| compound | symmetry | case | method | remark | result |
|---|---|---|---|---|---|
| CsAgCdTe2 | I-4m2, No. 119 | - | DFT-PBEsol | - | theoretical largest spacing between adjacent energy levels near the Fermi level 0.979 eV; theoretical ε(lowest unoccupied) − ε(highest occupied) 0.979 eV |
| MnIr3Al2 | P4/mmm, No. 123 | neutral Vac_Al, 24-atom simulation cell | DFT-r2SCAN | - | density of electronic states g(E) within roughly 0.4 eV on either side of the Fermi level 0.478 states/eV per atom; spin polarization near the Fermi level -4.83 %; net spin magnetisation per cell 0.391 Bohr magnetons; maximum spin magnetic moment on a single atom 3.831 Bohr magnetons |
| MnFe4Ni5 | P4/m | (110) surface, 15.6 Å film | DFT-r2SCAN | - | WF 4.16 eV |
| HoFe3BC | P63/mmc | - | DFT-HSE06 | - | density of electronic states g(E) within roughly 0.4 eV on either side of the Fermi level 0.559 states/eV per atom; spin polarization near the Fermi level -47.54 %; maximum spin magnetic moment on a single atom 3.326 Bohr magnetons |
| ZrTi2V3C6 | C2/m, No. 12 | Mo_Ti, 1-in-4 replacement | r2SCAN+rVV10 | doubtful: it includes the strain energy of another functional's geometry | energy of substitution 2.02 eV |
| SnGeTe4 | I-4 | - | DFT-r2SCAN | doubtful: it relaxed to a cell whose proportions differ from the given one's by over 8% | hole effective mass (harmonic mean over directions) 0.355 m₀ |
| Mo2S3Se | Pmc2_1, No. 26 | 2D form, 4-layer | rVV10 | doubtful: the gap is so narrow that the bands may be crossed or inverted | theoretical E_g (direct) 0.413 eV |
| NbVSb4 | Cm, No. 8 | - | MACE-MPA-0 (machine-learned potential) | - | shear modulus (VRH average) 45.74 GPa; E_VRH 117.8 GPa; Poisson's ratio (Voigt–Reuss–Hill average) 0.287; v_L (polycrystal) 4.392 km s⁻¹; transverse acoustic velocity v_T in polycrystalline form 2.399 km s⁻¹; Debye temperature from elastic constants 284.4 K |
| Na3Sr2CaSb2Bi | Amm2, No. 38 | neutral Vac_Bi, 36-atom simulation cell | DFT-HSE06 | - | net spin magnetisation per cell 1 Bohr magnetons; maximum spin magnetic moment on a single atom 0.032 Bohr magnetons |
| MnAl6Si2 | P-62m, No. 189 | - | DFT (LDA) | doubtful: it includes the strain energy of another functional's geometry | ΔH_f -0.06 eV per atom |
| SrRh2Ga2(100) surface | I4/mmm, No. 139 | t_film = 8.6 Å | DFT-HSE06 | - | density of electronic states g(E) within roughly 0.2 eV on either side of the Fermi level 0.243 states/eV per atom |
| Zr10In3Bi3 | P-62m | neutral Zr vacancy (8-fold site), 32-atom cell, from the pure elements | DFT-PBEsol | - | energy of formation 1.76 eV |